Computed values

r²SCAN gives HfSnO4 (Cmmm) a net magnetic moment of 0.00 μB per atom.

r²SCAN+rVV10 gives the (311̄) surface of TlPb₂F₇ (No. 12) (remark: perhaps lowered by a distortion) a surface energy of 0.47 J/m².